Relaxed structures from a DFT study of In on Ta's site at the 1/2⟨111⟩ 71° mixed dislocation in Ta (Im-3m)

They can include metastable forms and reference structures, such as a clean host or a free molecule. Learned potentials proposed many of the starting structures, and made any amorphous part.

The defect in the dipole's cell (InTa413), relaxed in PBEsol with the first 225 atoms held:
414
Lattice="30.8487 0 -0.4737 1.2608 27.9065 0.4453 0 0 8.5265" pbc="T T T"
Ta 30.353 10.195 -0.191
Ta 22.396 5.496 -0.124
Ta 30.56 5.538 -0.113
Ta 26.447 7.771 -0.126
Ta 18.468 7.927 -0.065
Ta 22.48 10.155 -0.084
Ta 14.782 10.532 0.032
Ta 14.874 15.332 0.028
Ta 7.152 10.682 0.148
Ta 10.999 13.112 0.087
Ta 7.092 15.407 0.147
Ta 3.541 8.005 0.234
Ta 10.897 8.396 0.165
Ta 3.28 12.8 0.208
Ta 4.018 3.467 0.433
Ta 8.194 5.916 0.442
Ta 8.321 1.388 0.553
Ta 12.544 3.618 0.685
Ta 25.112 5.465 0.83
Ta 16.938 5.655 0.817
Ta 29.119 7.811 0.797
Ta 25.105 10.104 0.831
Ta 21.11 7.844 0.857
Ta 17.312 10.373 0.935
Ta 13.34 8.198 1.018
Ta 13.573 13.009 0.996
Ta 13.613 17.757 0.997
Ta 9.647 20.142 1.04
Ta 5.534 22.376 1.026
Ta 9.606 24.735 1.019
Ta 5.402 26.893 0.951
Ta 6.077 8.172 1.098
Ta 9.707 10.812 1.052
Ta 5.829 12.969 1.112
Ta 9.69 15.467 1.05
Ta 5.74 17.719 1.105
Ta 13.751 26.983 1.077
Ta 2.086 10.318 1.183
Ta 2.459 5.63 1.303
Ta 2.677 1.157 1.415
Ta 6.875 3.611 1.431
Ta 11.108 1.388 1.567
Ta 15.388 3.482 1.689
Ta 11.217 5.923 1.664
Ta 27.736 10.117 1.745
Ta 27.831 5.48 1.782
Ta 19.676 5.563 1.765
Ta 23.771 7.785 1.788
Ta 19.88 10.25 1.843
Ta 15.867 8.04 1.885
Ta 8.526 8.387 1.937
Ta 16.119 12.861 1.906
Ta 8.203 26.988 1.936
Ta 12.26 10.707 1.957
Ta 8.401 13.1 2.016
Ta 12.291 15.434 1.957
Ta 8.356 17.796 2.011
Ta 12.322 20.127 1.968
Ta 8.263 22.433 1.974
Ta 12.353 24.729 1.994
Ta 4.626 10.489 2.079
Ta 0.728 12.636 2.148
Ta 4.515 15.278 2.082
Ta 0.925 7.888 2.187
Ta 1.184 3.33 2.306
Ta 5.258 5.752 2.266
Ta 5.515 1.293 2.397
Ta 9.711 3.66 2.478
Ta 13.907 1.295 2.568
Ta 22.396 5.496 2.718
Ta 30.56 5.538 2.73
Ta 14.147 5.773 2.69
Ta 26.447 7.771 2.716
Ta 30.353 10.195 2.651
Ta 18.468 7.927 2.778
Ta 22.48 10.155 2.758
Ta 14.782 10.532 2.874
Ta 10.998 13.112 2.929
Ta 14.874 15.332 2.871
Ta 10.988 17.809 2.925
Ta 10.982 22.448 2.926
Ta 6.848 24.683 2.892
Ta 10.978 27.022 2.926
Ta 10.897 8.396 3.007
Ta 7.152 10.682 2.99
Ta 7.092 15.407 2.989
Ta 6.974 20.103 2.959
Ta 3.541 8.005 3.076
Ta 3.28 12.8 3.051
Ta 4.018 3.467 3.275
Ta 8.194 5.916 3.284
Ta 8.321 1.388 3.396
Ta 12.544 3.618 3.527
Ta 29.119 7.81 3.639
Ta 25.112 5.465 3.672
Ta 16.938 5.655 3.659
Ta 21.11 7.844 3.699
Ta 25.105 10.104 3.673
Ta 17.312 10.373 3.777
Ta 13.573 13.009 3.838
Ta 13.613 17.757 3.839
Ta 5.402 26.893 3.793
Ta 6.078 8.172 3.94
Ta 13.341 8.199 3.86
Ta 9.707 10.812 3.894
Ta 9.69 15.466 3.893
Ta 5.74 17.719 3.947
Ta 9.647 20.142 3.882
Ta 5.534 22.376 3.869
Ta 9.606 24.735 3.861
Ta 13.751 26.983 3.919
Ta 2.086 10.318 4.026
Ta 5.829 12.969 3.954
Ta 2.459 5.63 4.145
Ta 2.677 1.157 4.257
Ta 6.875 3.611 4.273
Ta 11.108 1.388 4.409
Ta 15.388 3.482 4.531
Ta 11.216 5.923 4.506
Ta 27.831 5.48 4.624
Ta 19.676 5.563 4.607
Ta 23.771 7.785 4.63
Ta 27.736 10.117 4.587
Ta 15.867 8.04 4.727
Ta 19.88 10.25 4.685
Ta 16.119 12.861 4.748
Ta 8.527 8.387 4.779
Ta 12.26 10.707 4.799
Ta 12.291 15.434 4.799
Ta 12.322 20.127 4.81
Ta 8.263 22.433 4.816
Ta 12.353 24.729 4.836
Ta 8.203 26.988 4.778
Ta 4.626 10.489 4.921
Ta 8.401 13.1 4.858
Ta 4.515 15.278 4.924
Ta 8.356 17.796 4.853
Ta 0.925 7.888 5.029
Ta 0.728 12.636 4.99
Ta 1.184 3.33 5.148
Ta 5.258 5.752 5.108
Ta 5.515 1.293 5.239
Ta 9.711 3.66 5.32
Ta 13.907 1.295 5.41
Ta 14.147 5.773 5.532
Ta 30.353 10.195 5.493
Ta 22.396 5.496 5.561
Ta 30.56 5.538 5.572
Ta 26.447 7.771 5.558
Ta 18.468 7.927 5.62
Ta 22.48 10.155 5.601
Ta 14.782 10.532 5.716
Ta 14.874 15.332 5.713
Ta 6.848 24.683 5.734
Ta 10.897 8.396 5.849
Ta 7.152 10.682 5.833
Ta 10.999 13.113 5.771
Ta 7.092 15.407 5.831
Ta 10.988 17.809 5.767
Ta 6.974 20.103 5.801
Ta 10.982 22.448 5.768
Ta 10.978 27.022 5.768
Ta 3.541 8.005 5.918
Ta 3.28 12.8 5.893
Ta 4.018 3.467 6.117
Ta 8.194 5.916 6.127
Ta 8.321 1.388 6.238
Ta 12.544 3.618 6.369
Ta 25.112 5.465 6.514
Ta 16.938 5.655 6.501
Ta 21.11 7.843 6.541
Ta 29.119 7.811 6.482
Ta 25.105 10.104 6.515
Ta 17.312 10.373 6.619
Ta 5.402 26.893 6.635
Ta 13.341 8.198 6.702
Ta 9.707 10.812 6.736
Ta 13.573 13.009 6.68
Ta 9.69 15.467 6.735
Ta 13.613 17.757 6.681
Ta 9.647 20.142 6.724
Ta 5.534 22.376 6.711
Ta 9.606 24.735 6.703
Ta 6.077 8.172 6.782
Ta 5.829 12.969 6.796
Ta 5.74 17.719 6.789
Ta 13.751 26.983 6.761
Ta 2.086 10.318 6.868
Ta 2.459 5.63 6.987
Ta 2.677 1.157 7.099
Ta 6.875 3.611 7.115
Ta 11.108 1.388 7.251
Ta 11.217 5.923 7.347
Ta 15.388 3.482 7.373
Ta 19.676 5.563 7.45
Ta 27.736 10.117 7.43
Ta 27.831 5.48 7.467
Ta 23.771 7.785 7.473
Ta 19.88 10.25 7.527
Ta 15.867 8.04 7.57
Ta 8.527 8.387 7.621
Ta 12.26 10.707 7.641
Ta 16.119 12.861 7.591
Ta 12.291 15.434 7.642
Ta 8.203 26.988 7.62
Ta 8.401 13.1 7.7
Ta 8.356 17.796 7.695
Ta 12.322 20.127 7.653
Ta 8.263 22.433 7.659
Ta 12.353 24.729 7.678
Ta 4.626 10.49 7.763
Ta 0.728 12.636 7.832
Ta 4.515 15.278 7.767
Ta 0.925 7.888 7.871
Ta 1.184 3.33 7.99
Ta 5.258 5.752 7.95
Ta 5.515 1.293 8.081
Ta 9.712 3.66 8.162
Ta 13.907 1.295 8.252
Ta 14.147 5.772 8.374
Ta 10.988 17.809 8.61
Ta 6.974 20.103 8.643
Ta 10.982 22.448 8.611
Ta 6.848 24.683 8.577
Ta 10.978 27.022 8.611
Ta 22.345 0.94 -0.158
Ta 18.208 3.349 -0.176
Ta 30.263 14.946 -0.199
Ta 26.488 3.18 -0.105
Ta 26.403 12.448 -0.137
Ta 22.519 14.897 -0.086
Ta 30.694 1.024 -0.036
Ta 18.658 12.709 -0.026
Ta 19.155 22.252 0.099
Ta 19.357 26.752 0.209
Ta 23.497 24.386 0.295
Ta 27.771 26.521 0.362
Ta 28.027 22.003 0.507
Ta 16.727 1.163 0.713
Ta 25.116 0.895 0.832
Ta 20.987 3.246 0.794
Ta 29.001 12.507 0.767
Ta 25.096 14.799 0.827
Ta 28.94 17.233 0.763
Ta 25.173 19.5 0.787
Ta 29.245 3.231 0.863
Ta 21.218 12.576 0.886
Ta 17.428 15.195 0.94
Ta 21.299 17.367 0.88
Ta 17.619 19.984 0.977
Ta 13.697 22.417 1.038
Ta 1.24 24.454 0.953
Ta 1.7 19.907 1.145
Ta 21.93 22.138 1.082
Ta 17.884 24.563 1.099
Ta 1.963 15.115 1.178
Ta 22.164 26.645 1.213
Ta 26.393 24.254 1.287
Ta 30.585 26.624 1.359
Ta 30.87 22.16 1.497
Ta 19.549 1.032 1.7
Ta 27.692 14.813 1.74
Ta 31.463 17.427 1.675
Ta 27.892 0.926 1.818
Ta 23.74 3.184 1.766
Ta 23.803 12.477 1.797
Ta 19.971 15.046 1.849
Ta 23.827 17.194 1.79
Ta 27.542 19.523 1.81
Ta 16.211 17.662 1.913
Ta 20.222 19.864 1.867
Ta 4.065 24.585 1.925
Ta 4.318 20.023 2.04
Ta 16.415 22.349 1.991
Ta 20.707 24.432 2.077
Ta 16.543 26.884 2.068
Ta 24.92 21.997 2.209
Ta 24.99 26.521 2.196
Ta 29.224 24.298 2.324
Ta 30.262 14.947 2.643
Ta 29.997 19.746 2.646
Ta 22.348 0.927 2.688
Ta 26.488 3.18 2.737
Ta 18.208 3.349 2.666
Ta 26.404 12.446 2.705
Ta 26.385 17.099 2.707
Ta 22.749 19.703 2.717
Ta 30.694 1.023 2.805
Ta 18.659 12.71 2.815
Ta 22.519 14.895 2.755
Ta 18.775 17.534 2.817
Ta 2.57 26.758 2.817
Ta 14.981 20.069 2.899
Ta 2.793 22.282 2.927
Ta 19.155 22.251 2.944
Ta 3.155 17.595 3.044
Ta 15.106 24.668 2.967
Ta 23.544 24.29 3.108
Ta 19.358 26.749 3.053
Ta 27.785 26.534 3.206
Ta 27.894 21.99 3.331
Ta 16.73 1.161 3.555
Ta 20.987 3.244 3.637
Ta 29.001 12.507 3.609
Ta 28.938 17.231 3.609
Ta 25.183 19.507 3.612
Ta 25.113 0.888 3.673
Ta 29.248 3.233 3.706
Ta 21.218 12.574 3.727
Ta 25.097 14.796 3.671
Ta 21.303 17.361 3.72
Ta 17.429 15.196 3.782
Ta 17.621 19.981 3.819
Ta 1.236 24.447 3.795
Ta 21.959 22.115 3.916
Ta 13.697 22.417 3.88
Ta 17.892 24.56 3.943
Ta 1.962 15.115 4.021
Ta 1.697 19.909 3.986
Ta 22.18 26.622 4.042
Ta 26.387 24.24 4.121
Ta 30.587 26.621 4.201
Ta 30.849 22.162 4.333
Ta 19.551 1.024 4.543
Ta 31.46 17.429 4.515
Ta 23.74 3.184 4.607
Ta 23.803 12.476 4.64
Ta 27.692 14.815 4.584
Ta 23.832 17.18 4.631
Ta 27.892 0.931 4.66
Ta 19.969 15.039 4.689
Ta 27.548 19.524 4.679
Ta 20.212 19.86 4.709
Ta 16.209 17.661 4.755
Ta 16.416 22.35 4.833
Ta 4.065 24.584 4.768
Ta 4.318 20.023 4.882
Ta 24.842 21.993 4.923
Ta 20.719 24.416 4.928
Ta 16.545 26.883 4.909
Ta 24.988 26.515 5.045
Ta 29.23 24.31 5.173
Ta 22.344 0.931 5.529
Ta 18.21 3.346 5.507
Ta 26.404 12.446 5.547
Ta 30.262 14.946 5.487
Ta 26.379 17.101 5.55
Ta 22.723 19.648 5.544
Ta 30.007 19.749 5.488
Ta 30.696 1.026 5.646
Ta 26.488 3.181 5.58
Ta 22.517 14.893 5.599
Ta 18.659 12.709 5.658
Ta 18.771 17.53 5.659
Ta 14.98 20.069 5.741
Ta 2.573 26.759 5.657
Ta 19.14 22.248 5.78
Ta 2.793 22.281 5.768
Ta 15.106 24.667 5.809
Ta 3.154 17.595 5.886
Ta 23.558 24.302 5.944
Ta 19.363 26.748 5.896
Ta 27.799 26.561 6.034
Ta 27.986 22.007 6.168
Ta 16.73 1.161 6.397
Ta 28.937 17.236 6.448
Ta 25.154 19.526 6.447
Ta 25.115 0.903 6.519
Ta 20.988 3.245 6.479
Ta 29.247 3.234 6.547
Ta 29.001 12.507 6.452
Ta 25.094 14.795 6.513
Ta 21.218 12.575 6.57
Ta 17.428 15.196 6.624
Ta 21.297 17.355 6.571
Ta 1.241 24.45 6.637
Ta 17.616 19.982 6.661
Ta 21.907 22.113 6.739
Ta 13.697 22.417 6.722
Ta 1.703 19.906 6.831
Ta 17.887 24.564 6.785
Ta 1.963 15.115 6.862
Ta 26.446 24.324 6.934
Ta 22.19 26.609 6.887
Ta 30.594 26.628 7.045
Ta 30.855 22.164 7.178
Ta 19.548 1.03 7.378
Ta 23.74 3.185 7.45
Ta 27.691 14.817 7.426
Ta 31.464 17.428 7.358
Ta 27.894 0.929 7.509
Ta 23.802 12.476 7.483
Ta 19.968 15.041 7.533
Ta 23.824 17.198 7.472
Ta 27.551 19.514 7.502
Ta 16.208 17.661 7.596
Ta 20.209 19.856 7.556
Ta 4.066 24.585 7.609
Ta 4.32 20.024 7.724
Ta 16.416 22.35 7.679
In 24.911 22.056 7.847
Ta 20.709 24.426 7.768
Ta 16.543 26.885 7.752
Ta 24.989 26.527 7.882
Ta 29.237 24.311 8.007
Ta 30 19.748 8.329
Ta 26.378 17.11 8.392
Ta 22.725 19.696 8.392
Ta 18.77 17.532 8.503
Ta 2.574 26.761 8.501
Ta 14.98 20.07 8.583
Ta 2.794 22.283 8.608
Ta 3.155 17.595 8.728
Ta 15.105 24.669 8.651

The defect in the dipole's cell (InTa413), relaxed in PBEsol with the first 222 atoms held:
414
Lattice="30.8487 0 -0.4737 1.2608 27.9065 0.4453 0 0 8.5265" pbc="T T T"
Ta 18.21 3.347 -0.18
Ta 26.488 3.178 -0.105
Ta 22.396 5.496 -0.124
Ta 30.56 5.538 -0.113
Ta 26.447 7.771 -0.126
Ta 18.468 7.927 -0.065
Ta 30.692 1.021 -0.037
Ta 14.782 10.532 0.032
Ta 7.152 10.682 0.148
Ta 10.999 13.112 0.087
Ta 7.092 15.407 0.147
Ta 3.541 8.005 0.234
Ta 10.897 8.396 0.165
Ta 4.018 3.467 0.433
Ta 8.194 5.916 0.442
Ta 8.321 1.388 0.553
Ta 16.731 1.161 0.71
Ta 12.544 3.618 0.685
Ta 20.988 3.244 0.791
Ta 25.112 5.465 0.83
Ta 16.938 5.655 0.817
Ta 29.119 7.811 0.797
Ta 29.246 3.231 0.864
Ta 21.11 7.844 0.857
Ta 17.312 10.373 0.935
Ta 13.34 8.198 1.018
Ta 13.573 13.009 0.996
Ta 13.613 17.757 0.997
Ta 9.647 20.142 1.04
Ta 5.534 22.376 1.026
Ta 13.698 22.417 1.038
Ta 9.606 24.735 1.019
Ta 5.402 26.893 0.951
Ta 6.077 8.172 1.098
Ta 9.707 10.812 1.052
Ta 5.829 12.969 1.112
Ta 9.69 15.467 1.05
Ta 5.74 17.719 1.105
Ta 13.751 26.983 1.077
Ta 2.086 10.318 1.183
Ta 2.459 5.63 1.303
Ta 2.677 1.157 1.415
Ta 6.875 3.611 1.431
Ta 11.108 1.388 1.567
Ta 15.388 3.482 1.689
Ta 11.217 5.923 1.664
Ta 23.741 3.183 1.763
Ta 27.831 5.48 1.782
Ta 19.676 5.563 1.765
Ta 23.771 7.785 1.788
Ta 15.867 8.04 1.885
Ta 8.526 8.387 1.937
Ta 8.203 26.988 1.936
Ta 12.26 10.707 1.957
Ta 8.401 13.1 2.016
Ta 12.291 15.434 1.957
Ta 8.356 17.796 2.011
Ta 12.322 20.127 1.968
Ta 8.263 22.433 1.974
Ta 12.353 24.729 1.994
Ta 4.626 10.489 2.079
Ta 16.543 26.885 2.065
Ta 0.925 7.888 2.187
Ta 1.184 3.33 2.306
Ta 5.258 5.752 2.266
Ta 5.515 1.293 2.397
Ta 9.711 3.66 2.478
Ta 13.907 1.295 2.568
Ta 26.488 3.178 2.737
Ta 18.21 3.347 2.662
Ta 22.396 5.496 2.718
Ta 30.56 5.538 2.73
Ta 14.147 5.773 2.69
Ta 26.447 7.771 2.716
Ta 30.692 1.021 2.806
Ta 18.468 7.927 2.778
Ta 14.782 10.532 2.874
Ta 10.998 13.112 2.929
Ta 10.988 17.809 2.925
Ta 10.982 22.448 2.926
Ta 6.848 24.683 2.892
Ta 10.978 27.022 2.926
Ta 10.897 8.396 3.007
Ta 7.152 10.682 2.99
Ta 7.092 15.407 2.989
Ta 6.974 20.103 2.959
Ta 3.541 8.005 3.076
Ta 4.018 3.467 3.275
Ta 8.194 5.916 3.284
Ta 8.321 1.388 3.396
Ta 12.544 3.618 3.527
Ta 16.731 1.161 3.552
Ta 20.988 3.244 3.633
Ta 29.119 7.81 3.639
Ta 29.246 3.231 3.706
Ta 25.112 5.465 3.672
Ta 16.938 5.655 3.659
Ta 21.11 7.844 3.699
Ta 17.312 10.373 3.777
Ta 13.573 13.009 3.838
Ta 13.613 17.757 3.839
Ta 5.402 26.893 3.793
Ta 6.078 8.172 3.94
Ta 13.341 8.199 3.86
Ta 9.707 10.812 3.894
Ta 9.69 15.466 3.893
Ta 5.74 17.719 3.947
Ta 9.647 20.142 3.882
Ta 5.534 22.376 3.869
Ta 13.698 22.417 3.88
Ta 9.606 24.735 3.861
Ta 13.751 26.983 3.919
Ta 2.086 10.318 4.026
Ta 5.829 12.969 3.954
Ta 2.459 5.63 4.145
Ta 2.677 1.157 4.257
Ta 6.875 3.611 4.273
Ta 11.108 1.388 4.409
Ta 15.388 3.482 4.531
Ta 11.216 5.923 4.506
Ta 23.74 3.183 4.605
Ta 27.831 5.48 4.624
Ta 19.676 5.563 4.607
Ta 23.771 7.785 4.63
Ta 15.867 8.04 4.727
Ta 8.527 8.387 4.779
Ta 12.26 10.707 4.799
Ta 12.291 15.434 4.799
Ta 12.322 20.127 4.81
Ta 8.263 22.433 4.816
Ta 12.353 24.729 4.836
Ta 8.203 26.988 4.778
Ta 4.626 10.489 4.921
Ta 8.401 13.1 4.858
Ta 8.356 17.796 4.853
Ta 16.543 26.885 4.907
Ta 0.925 7.888 5.029
Ta 1.184 3.33 5.148
Ta 5.258 5.752 5.108
Ta 5.515 1.293 5.239
Ta 9.711 3.66 5.32
Ta 13.907 1.295 5.41
Ta 18.21 3.347 5.504
Ta 14.147 5.773 5.532
Ta 30.692 1.021 5.648
Ta 26.488 3.178 5.58
Ta 22.396 5.496 5.561
Ta 30.56 5.538 5.572
Ta 26.447 7.771 5.558
Ta 18.468 7.927 5.62
Ta 14.782 10.532 5.716
Ta 6.848 24.683 5.734
Ta 10.897 8.396 5.849
Ta 7.152 10.682 5.833
Ta 10.999 13.113 5.771
Ta 7.092 15.407 5.831
Ta 10.988 17.809 5.767
Ta 6.974 20.103 5.801
Ta 10.982 22.448 5.768
Ta 10.978 27.022 5.768
Ta 3.541 8.005 5.918
Ta 4.018 3.467 6.117
Ta 8.194 5.916 6.127
Ta 8.321 1.388 6.238
Ta 16.731 1.161 6.394
Ta 12.544 3.618 6.369
Ta 20.988 3.244 6.476
Ta 29.246 3.231 6.548
Ta 25.112 5.465 6.514
Ta 16.938 5.655 6.501
Ta 21.11 7.843 6.541
Ta 29.119 7.811 6.482
Ta 17.312 10.373 6.619
Ta 5.402 26.893 6.635
Ta 13.341 8.198 6.702
Ta 9.707 10.812 6.736
Ta 13.573 13.009 6.68
Ta 9.69 15.467 6.735
Ta 13.613 17.757 6.681
Ta 9.647 20.142 6.724
Ta 5.534 22.376 6.711
Ta 13.698 22.417 6.722
Ta 9.606 24.735 6.703
Ta 6.077 8.172 6.782
Ta 5.829 12.969 6.796
Ta 5.74 17.719 6.789
Ta 13.751 26.983 6.761
Ta 2.086 10.318 6.868
Ta 2.459 5.63 6.987
Ta 2.677 1.157 7.099
Ta 6.875 3.611 7.115
Ta 11.108 1.388 7.251
Ta 11.217 5.923 7.347
Ta 23.741 3.183 7.447
Ta 15.388 3.482 7.373
Ta 19.676 5.563 7.45
Ta 27.831 5.48 7.467
Ta 23.771 7.785 7.473
Ta 15.867 8.04 7.57
Ta 8.527 8.387 7.621
Ta 12.26 10.707 7.641
Ta 12.291 15.434 7.642
Ta 8.203 26.988 7.62
Ta 8.401 13.1 7.7
Ta 8.356 17.796 7.695
Ta 12.322 20.127 7.653
Ta 8.263 22.433 7.659
Ta 12.353 24.729 7.678
Ta 16.543 26.885 7.75
Ta 4.626 10.49 7.763
Ta 0.925 7.888 7.871
Ta 1.184 3.33 7.99
Ta 5.258 5.752 7.95
Ta 5.515 1.293 8.081
Ta 9.712 3.66 8.162
Ta 13.907 1.295 8.252
Ta 14.147 5.772 8.374
Ta 10.988 17.809 8.61
Ta 6.974 20.103 8.643
Ta 10.982 22.448 8.611
Ta 6.848 24.683 8.577
Ta 10.978 27.022 8.611
Ta 22.343 0.928 -0.161
Ta 30.353 10.195 -0.192
Ta 30.262 14.95 -0.195
Ta 22.48 10.152 -0.083
Ta 26.401 12.445 -0.136
Ta 22.521 14.903 -0.086
Ta 18.658 12.711 -0.027
Ta 14.87 15.33 0.026
Ta 19.135 22.265 0.092
Ta 3.279 12.8 0.209
Ta 23.56 24.278 0.231
Ta 19.365 26.75 0.203
Ta 27.768 26.521 0.37
Ta 27.997 22.032 0.493
Ta 25.116 0.89 0.832
Ta 25.106 10.103 0.831
Ta 29.001 12.51 0.771
Ta 25.095 14.785 0.827
Ta 28.931 17.252 0.773
In 25.14 19.452 0.758
Ta 21.217 12.578 0.882
Ta 17.428 15.195 0.938
Ta 21.3 17.38 0.875
Ta 17.608 19.985 0.976
Ta 1.241 24.455 0.963
Ta 21.94 22.13 1.052
Ta 17.883 24.566 1.09
Ta 1.961 15.114 1.181
Ta 1.714 19.91 1.151
Ta 22.192 26.609 1.186
Ta 26.386 24.237 1.299
Ta 30.581 26.625 1.365
Ta 30.869 22.17 1.502
Ta 19.552 1.027 1.692
Ta 27.737 10.117 1.745
Ta 27.687 14.826 1.739
Ta 31.469 17.421 1.677
Ta 27.89 0.926 1.823
Ta 19.88 10.248 1.844
Ta 23.803 12.473 1.797
Ta 19.966 15.048 1.844
Ta 23.797 17.139 1.819
Ta 27.61 19.567 1.842
Ta 16.118 12.86 1.907
Ta 16.208 17.66 1.91
Ta 20.217 19.872 1.863
Ta 4.066 24.587 1.928
Ta 4.325 20.023 2.045
Ta 16.412 22.353 1.989
Ta 0.728 12.638 2.148
Ta 4.515 15.277 2.083
Ta 24.881 22.008 2.126
Ta 20.705 24.425 2.068
Ta 24.988 26.526 2.19
Ta 29.233 24.309 2.336
Ta 30.26 14.948 2.646
Ta 22.343 0.929 2.679
Ta 30.352 10.197 2.651
Ta 26.405 12.448 2.705
Ta 26.393 17.122 2.698
Ta 22.76 19.7 2.689
Ta 30.053 19.746 2.673
Ta 22.48 10.152 2.758
Ta 18.659 12.712 2.814
Ta 22.506 14.868 2.77
Ta 18.775 17.535 2.814
Ta 2.572 26.762 2.818
Ta 14.872 15.331 2.869
Ta 14.981 20.069 2.895
Ta 2.795 22.287 2.929
Ta 19.146 22.257 2.932
Ta 3.158 17.594 3.048
Ta 15.105 24.669 2.965
Ta 19.366 26.751 3.045
Ta 3.28 12.8 3.051
Ta 23.548 24.299 3.08
Ta 27.77 26.527 3.21
Ta 27.916 22.007 3.331
Ta 29.002 12.511 3.609
Ta 28.935 17.244 3.61
Ta 25.222 19.532 3.604
Ta 25.116 0.892 3.675
Ta 25.106 10.104 3.674
Ta 21.217 12.575 3.73
Ta 25.093 14.809 3.667
Ta 21.316 17.381 3.717
Ta 17.431 15.196 3.78
Ta 17.62 19.985 3.81
Ta 1.241 24.456 3.804
Ta 21.949 22.121 3.889
Ta 17.885 24.566 3.933
Ta 1.96 15.115 4.023
Ta 1.714 19.908 3.996
Ta 22.187 26.614 4.03
Ta 26.383 24.253 4.128
Ta 30.578 26.622 4.206
Ta 30.851 22.174 4.344
Ta 19.55 1.028 4.533
Ta 31.465 17.423 4.523
Ta 27.737 10.118 4.586
Ta 23.805 12.477 4.639
Ta 27.692 14.817 4.585
Ta 23.836 17.203 4.641
Ta 27.889 0.925 4.666
Ta 19.879 10.247 4.686
Ta 16.118 12.86 4.748
Ta 19.972 15.053 4.69
Ta 27.574 19.54 4.691
Ta 20.207 19.867 4.697
Ta 16.208 17.66 4.751
Ta 16.414 22.353 4.829
Ta 4.065 24.586 4.77
Ta 4.514 15.276 4.925
Ta 4.323 20.024 4.889
Ta 20.708 24.424 4.91
Ta 0.728 12.637 4.99
Ta 24.885 21.999 4.955
Ta 24.985 26.525 5.035
Ta 29.227 24.303 5.177
Ta 22.342 0.93 5.523
Ta 30.354 10.194 5.493
Ta 26.401 12.45 5.547
Ta 30.261 14.953 5.488
Ta 26.378 17.121 5.538
Ta 22.748 19.704 5.541
Ta 30.029 19.75 5.511
Ta 22.481 10.154 5.601
Ta 22.515 14.892 5.597
Ta 18.659 12.711 5.657
Ta 14.873 15.33 5.711
Ta 18.773 17.531 5.652
Ta 14.977 20.069 5.736
Ta 2.571 26.759 5.659
Ta 2.794 22.286 5.773
Ta 19.151 22.261 5.771
Ta 15.105 24.67 5.806
Ta 3.28 12.8 5.893
Ta 3.158 17.593 5.891
Ta 23.545 24.298 5.919
Ta 19.365 26.75 5.887
Ta 27.77 26.522 6.053
Ta 27.936 21.999 6.189
Ta 29.002 12.507 6.45
Ta 25.17 19.528 6.424
Ta 25.115 0.889 6.518
Ta 25.106 10.103 6.514
Ta 25.097 14.809 6.515
Ta 28.927 17.246 6.458
Ta 21.217 12.577 6.571
Ta 17.431 15.196 6.621
Ta 21.308 17.38 6.567
Ta 17.605 19.983 6.65
Ta 1.238 24.453 6.645
Ta 21.945 22.135 6.736
Ta 1.709 19.908 6.843
Ta 17.881 24.568 6.774
Ta 1.961 15.115 6.864
Ta 22.19 26.615 6.873
Ta 26.378 24.245 6.972
Ta 30.581 26.625 7.049
Ta 30.861 22.165 7.185
Ta 19.552 1.025 7.376
Ta 27.737 10.116 7.43
Ta 27.704 14.788 7.414
Ta 31.461 17.429 7.364
Ta 27.889 0.924 7.508
Ta 19.879 10.249 7.528
Ta 23.801 12.473 7.481
Ta 19.97 15.045 7.531
Ta 23.821 17.201 7.476
Ta 27.533 19.539 7.531
Ta 20.153 19.869 7.532
Ta 16.118 12.859 7.59
Ta 16.205 17.66 7.593
Ta 4.066 24.587 7.612
Ta 4.322 20.024 7.728
Ta 16.411 22.354 7.673
Ta 20.703 24.428 7.749
Ta 0.729 12.639 7.833
Ta 4.515 15.277 7.767
Ta 24.879 22 7.779
Ta 24.984 26.521 7.88
Ta 29.238 24.306 8.018
Ta 30.004 19.75 8.345
Ta 26.405 17.055 8.364
Ta 22.634 19.71 8.353
Ta 18.762 17.525 8.5
Ta 2.572 26.76 8.501
Ta 14.976 20.069 8.579
Ta 2.797 22.287 8.614
Ta 15.104 24.67 8.648
Ta 3.156 17.594 8.732
